DFT results

When the (1 0 0) face of Cd4SSe2Te in I-42m (9.2 Å thin film) is calculated with HSE06 (remark: doubtful: the cell's symmetry or starting geometry may have kept it from a lower structure), the computed band gap is 1.03 eV.
When Si_Ge^× (next to 4 Ge, 5 Pd and 1 Zr) in Pd3ZrGe3Si in Pm (periodic cell with 32 atoms) is calculated with PBEsol, the density of states within about 0.4 eV of the Fermi level is 0.460 states/eV per atom.